Calculated properties

We ran PBE+D3(BJ) on Al2TeSe (space group R3m) and found that its cell volume per atom is 27 Å^3/atom.

When Ga2NAs (space group Cm) is calculated with DFT (PBEsol), the cell volume per atom is 16 Å^3/atom.

We ran DFT (PBE) on LiO2 (space group Fd-3m) (remark: doubtful) and found that its electronic DOS in a window of about ±0.4 eV centered on the Fermi energy is 2.164 states/eV per atom.

When Ti₂CoCu (space group P4/mmm) is calculated with DFT-LDA (remark: doubtful), the maximum local spin moment is 0.000 μB.

When SiGe (space group P6₃mc) is calculated with DFT-LDA, the lowest q = 0 optical phonon frequency ν_opt (minus sign if imaginary) is 54.54 cm^-1.

We ran DFT (PBEsol) on Ag3Al5 (space group P4/mmm) (+3% biaxial strain in the (001) plane) and found that its electronic DOS in a window of about ±0.2 eV centered on the Fermi energy is 0.351 states/eV per atom, its E(ε) − E(0) is 14.77 meV/atom and its mean in-plane stress (negative in compression) is 4.516 GPa.

When AgCuAs2S2 (space group Pmn21) (-1.5% uniaxial strain along [100], other dimensions held) is calculated with PBE+D3, the electronic DOS in a window of about ±0.4 eV centered on the Fermi energy is 0.085 states/eV per atom, the E(ε) − E(0) is 1.344 meV/atom and the uniaxial tensile stress (negative in compression) is -1.374 GPa.

When Ba2ZrTiO6 (space group Fm-3m) is calculated with DFT (PBEsol), the ΔHf is -3.3 eV atom⁻¹.

When Tl₃AsSe₂S (space group Cm) (-1.6% [001] uniaxial strain) is calculated with PET-OMAD-S (machine-learned potential), the cell volume per atom is 27 Å^3/atom.

We ran optB88-vdW on HfTaTi₂Si₄ (space group Pmmm) and found that its electronic DOS in a window of about ±0.2 eV centered on the Fermi energy is 0.559 states/eV per atom.

We ran DFT (PBE) on NbWO4 (space group Cmmm) (-0.8% biaxial strain in the (100) plane) and found that its cell volume per atom is 11 Å^3/atom.

We ran PET-OMat-S (machine-learned potential) on Cu₃Zn₂Al (space group P4/mmm) and found that its lowest q = 0 optical phonon frequency ν_opt (minus sign if imaginary) is 103.7 cm^-1.

We ran PET-OMAD-S (machine-learned potential) on HfZr₃Si₄ (space group Pm) and found that its cell volume per atom is 17 Å^3/atom.

When Mg₃PAs (space group Pmm2) is calculated with PET-OMat-S (machine-learned potential) (remark: without LO-TO splitting), the highest phonon wavenumber at q = 0 (without LO–TO splitting) is 354 cm^-1.

When Na3In (space group I4/mmm) (at 2 GPa) is calculated with PET-OMat-S (machine-learned potential) (remark: doubtful: it relaxed to a cell whose proportions differ from the given one's by over 8%), the cell volume per atom is 27 Å^3/atom.

We ran r2SCAN meta-GGA on LaAsTe (space group Pnma) and found that its maximum distance from La to its first-shell neighbors is 3.361 Å.

We ran DFT (PBEsol) on Zn4HfSiO8 (space group I-4) and found that its VRH shear modulus G is 30.55 GPa, its Hill Young's modulus EH is 84.64 GPa, its elastic modulus C11 is 144.7 GPa, its elastic modulus C12 is 112.5 GPa and its elastic modulus C13 is 108.9 GPa.

When α-CsSnI3 (space group Pm-3m) is calculated with DFT (PBE) (remark: doubtful: it includes the strain energy of another functional's geometry), the ΔHf is -1.1 eV atom⁻¹.

We ran DFT (PBEsol) on Mn₂FeCo (space group P4mm) (+1.5% (110) biaxial strain, out-of-plane dimension fixed) and found that its electronic DOS in a window of about ±0.2 eV centered on the Fermi energy is 0.938 states/eV per atom, its avg. Fermi velocity vF is 1.899 10⁵ m/s, its spin polarization ratio near the Fermi energy is 56.41 % and its maximum local spin moment is 2.622 μB.

We ran rSCAN on Co₂Ni₆Si₃Ge (space group P3m1) (pressure: 15 GPa) and found that its electronic DOS in a window of about ±0.4 eV centered on the Fermi energy is 0.565 states/eV per atom.

When LiMnO₂ (space group Fddd) (biaxial ε∥ = -2.25%, (001) plane) is calculated with DFT (PBEsol), the maximum distance from O to its first-shell neighbors is 2.377 Å and the lattice strain Δd/d0 of the (001) planes is 3.202 %.

When InTaSe₄ (space group P6̄m2) (pressure: 1 GPa) is calculated with PBE+D3(BJ), the calculated band gap Eg is 0.0 eV.

We ran SevenNet-l3i5 (machine-learned potential) on Pt₃NiTi₂Si₂ (space group Pm) and found that its bulk modulus is 143 GPa.

We ran DFT (PBE) on YCr₉Si₂ (space group I4₁/amd) and found that its cell volume per atom is 13 Å^3/atom.